First-principles data

VAgSrO₄ (P2₁/m), neutral missing silver atom, 28-atom cell, from the pure elements by DFT (PBEsol) → ΔEf 0.65 eV